* Al6C3N2 in R-3m, S substituting for C (6-fold site), 1 in 12: HSE06 substitutional energy 1.87 eV
* Co₂AlSi₂ (cobalt aluminum silicide) in P3̄m1, platinum substituting for aluminum (Pt(Al)), 1 in 6: PBEsol substitutional energy 1.64 eV
* Sr3PdP4 in Immm, Ca substituting for Sr (8-fold site), 1 in 12: PBEsol substitutional energy 0.17 eV
* BaSe₃ (barium triselenide) in P2₁2₁2, bromine substituting for selenium (Br(Se)) (site 2 of 3), 1 in 24: PET-MAD-S 1.6+D3(BJ) (machine-learned potential) substitutional energy -0.93 eV
* In₂Ga₅Sb₇ (indium gallium antimonide) in P1, sulfur substituting for antimony (S(Sb)) (site 5 of 7), 1 in 14: optB86b-vdW (remark: doubtful: it includes the strain energy of another functional's geometry) substitutional energy -0.32 eV
* intermetallic TiCoPdGa in F4̄3m, mercury substituting for gallium (Hg(Ga)), 1 in 8: PBEsol (remark: doubtful) substitutional energy 1.16 eV
* TaMoTe4, Bi substituting for Te (site 2 of 4) in a sheet, 1 in 24: PET-OMat-S (machine-learned potential) substitutional energy 1.13 eV
* intermetallic HfRh₄Zn₂Al in P4/mmm, indium substituting for aluminum (In(Al)), 1 in 4: r2SCAN substitutional energy 1.39 eV
* L12 Cu₃Au in Pm3̄m, rhenium substituting for gold (Re(Au)), 1 in 8: PBEsol substitutional energy 1.88 eV
* ZnCuRhY₃Mg₃ in P3, zirconium substituting for yttrium (Zr(Y)), 1 in 9: HSE06 substitutional energy 0.53 eV
* intermetallic Ta₂MoPd in P4/mmm, tungsten substituting for molybdenum (W(Mo)), 1 in 8: MS0 (remark: doubtful: it includes the strain energy of another functional's geometry) substitutional energy 0.26 eV
* Al₅Ga₃P₄As₄ in P1, silicon substituting for gallium (Si(Ga)) (site 3 of 3), 1 in 6: r2SCAN (remark: doubtful) substitutional energy 1.66 eV
* tetragonal YC2 in I4/mmm, N substituting for C, 1 in 16: HSE06 substitutional energy -0.89 eV
* FrMnCl₃ (francium manganese chloride) in P6₃/mmc, aluminum substituting for manganese (Al(Mn)), 1 in 6: BEEF-vdW (remark: doubtful: it includes the strain energy of another functional's geometry) substitutional energy 0.10 eV
* NiRhF₆ (nickel rhodium fluoride) in R3̄, copper substituting for nickel (Cu(Ni)), 1 in 4: r2SCAN substitutional energy 1.31 eV
* BeAg₂SnSe₄ (beryllium silver tin selenide) in I4̄2m, boron substituting for beryllium (B(Be)), 1 in 4: HSE06 (remark: doubtful: it includes the strain energy of another functional's geometry) substitutional energy 2.35 eV